Computed values

r2SCAN gives the (110) surface of Mg2PN3 in No. 36 (terminated by N over MgPN) an onset of empty surface states below the bulk CB edge of 1.03 eV and a directionally averaged tensile surface stress of -1.4 N/m.

r2SCAN predicts that the (10-12) surface of MgBe2N2 in No. 164 (terminated by a half-occupied layer of Mg over Be) has an onset of empty surface states below the bulk CB edge of 3.15 eV and a directionally averaged tensile surface stress of 1.1 N/m.